Simulation summary

crystal & space group & theory & effective mass of electrons [m_0] \\
\hline
MgBi$_{2}$TiO$_{6}$ & R3, rhombohedral & LDA & 0.88 \\